Crystal  Symmetry  System  Functional  Surface energy [J/m2]
Eu  Cmme  (111) surface plane  r²SCAN+rVV10  0.6